DFT results

Compound  Symmetry  Case  Method  K_0 [GPa]  experimental value
trigonal Al3As2Ga3N3P  P31m  -  PET-OMat-S (machine-learned potential)  89  -
simple cubic antimony  -  -  PET-MAD-S 1.6 (machine-learned potential)  53  Sb (R-3m): bulk modulus 38.3 GPa (measurement temperature between 1 and 300 K)
cubic lanthanum monoselenide  Fm-3m  in the unit cell of LaTe  PBEsol  30  unstrained LaSe (Fm-3m): bulk modulus 74 GPa
tetragonal SeTe2Zn3  I-4m2  -  MACE-MPA-0 (machine-learned potential)  48  -
Hf4NbTa5Si6  P3  -  PET-OMAD-S (machine-learned potential)  170  -
trigonal S5SeSn3  P3m1  -  PBE+D3(BJ)  35  -
trigonal CN2NbZr2  P-3m1  -  PET-OMat-S (machine-learned potential)  247  -
Pd3Co5Si8  Cm  -  MACE-MPA-0 (machine-learned potential)  171  -
cubic Cl6TaZr  Fm-3m  -  SevenNet-0 (machine-learned potential)  34  -
Ti2CN  P4/mmm  on the lattice of Zr2CN  SevenNet-0 (machine-learned potential)  86  -
cubic As3Ga4Sb  P-43m  -  GFN1-xTB (tight binding)  57  -
fcc platinum  -  -  r2SCAN  273  bulk modulus 277 GPa (fcc)
trigonal CoNiPd2  P3m1  -  EAM (force field)  167  -
MgCd3Zn2O6  P3m1  -  PBE  102  -
rhombohedral zinc chloride  R-3m  -  PET-OMAD-S+D3(BJ) (machine-learned potential)  29  ZnCl2 (distorted CdI2 type): bulk modulus 45 GPa (high-pressure form)
monoclinic Ge3NiPd3Pt2  Pm  -  MACE-MPA-0 (machine-learned potential)  163  -